Computed values

r2SCAN gives the Ga3SiCN3(10-11) surface [P3m1] (remark: may be polar) a surface energy of 2.77 J/m².